Calculated properties

* TaMo6 in R-3m: GGA-PBEsol lowest optical phonon at the zone centre (negative if imaginary) 156.5 cm⁻¹
* Hf5ZrO6 in P-6, +3% shear strain between [1-100] and [0001]: r2SCAN meta-GGA lowest optical phonon at the zone centre (negative if imaginary) 129.2 cm⁻¹
* Sr3Ca3CoCu2Al3 in Cm, 2 GPa: r2SCAN meta-GGA lowest optical phonon at the zone centre (negative if imaginary) 68.57 cm⁻¹
* PtSeTe in C2/m, strained +2.25% in shear between [010] and [001]: r²SCAN+D3(BJ) lowest optical phonon at the zone centre (negative if imaginary) 76.20 cm⁻¹